YScFe$_2$CoIr (Cm, no. 8)
functional: r2SCAN with spin-orbit coupling, self-consistent
self-consistent r2SCAN magnetocrystalline anisotropy constant K: 2.83 MJ/m³
MAE per magnetic atom (r2SCAN, self-consistent): 0.563 meV